YSc3B2 in No. 191 by DFT-PBEsol -> net moment 0.00 μB per atom
Zn(H2PO2)2 in Pmma by DFT-r2SCAN -> net moment 0.00 μB per atom
IrCuSnSb in No. 156 by DFT-r2SCAN -> net moment 0.00 μB per atom
Ca3Sc5Al4 in No. 123 by DFT-PBEsol -> net moment 0.00 μB per atom
ThZr3Se6 in No. 12 by r2SCAN+rVV10 -> net moment 0.00 μB per atom
tetragonal WO3 in No. 129 by DFT-r2SCAN -> net moment 0.00 μB per atom
ThHSe in No. 129 by r2SCAN+rVV10 -> net moment 0.00 μB per atom
CaHfO3 in No. 63 by DFT-r2SCAN -> net moment 0.00 μB per atom
Ac2MgHfO6 in No. 14 by DFT-r2SCAN -> net moment 0.00 μB per atom
LiICl2 in R-3m by r2SCAN+D4 -> net moment 0.00 μB per atom
InGa2Se3 in Cm by DFT-r2SCAN -> net moment 0.00 μB per atom
Be4BN in No. 141 by DFT-r2SCAN -> net moment 0.00 μB per atom
LiSH in No. 40 by DFT-r2SCAN -> net moment 0.00 μB per atom
Ti5AlC3H in No. 160 by DFT-r2SCAN (remark: the magnetic order is undecided) -> net moment 0.07 μB per atom
Ba2MgGe2 in No. 127 by r2SCAN+rVV10 -> net moment 0.08 μB per atom
PbIBr in No. 11 by r2SCAN+rVV10 -> net moment 0.00 μB per atom
MgSO4 in I41/amd by DFT-r2SCAN -> net moment 0.00 μB per atom
Li2CaF4 in No. 139 by DFT-r2SCAN -> net moment 0.00 μB per atom
Cu2SnS4 in P-3m1 by DFT-r2SCAN -> net moment 0.00 μB per atom
KPO3 in No. 62 by DFT-r2SCAN -> net moment 0.00 μB per atom
SrGa2O4 in No. 166 by DFT-HSE06 -> net moment 0.00 μB per atom
Te2Se in No. 5 by r2SCAN+rVV10 -> net moment 0.00 μB per atom
CsNb9S18 in No. 187 by DFT-PBEsol -> net moment 0.00 μB per atom
ThRhP in No. 187 by DFT-r2SCAN -> net moment 0.00 μB per atom
BiTaO4 in No. 2 by DFT-HSE06 -> net moment 0.00 μB per atom
MgThN2 in No. 156 by r2SCAN+rVV10 -> net moment 0.00 μB per atom
Ca2Ga2As in No. 166 by DFT-r2SCAN -> net moment 0.00 μB per atom
Mg3Ga in No. 139 by DFT-r2SCAN -> net moment 0.00 μB per atom
Sc2PCl2 in No. 166 by r2SCAN+rVV10 -> net moment 0.00 μB per atom
LuRh6SiAs3 in No. 187 by DFT-r2SCAN -> net moment 0.00 μB per atom
BaTaO2N in No. 26 by r2SCAN+rVV10 -> net moment 0.00 μB per atom
NaOs2O5Cl2 in No. 38 by DFT-r2SCAN -> net moment 0.00 μB per atom